Simulation summary

[r²SCAN] pentatitanium trisilicide [P63/mcm], one N atom captured by the Ti monovacancy, energetically most favorable Ti site, N adjacent to 5 Ti: lowest of the three local vibrational mode energies of N (host atoms fixed) = 52 meV, intermediate ħω of the three localized N modes in a rigid host lattice = 57 meV, highest vibrational mode energy ħω of N (host atoms fixed) = 58 meV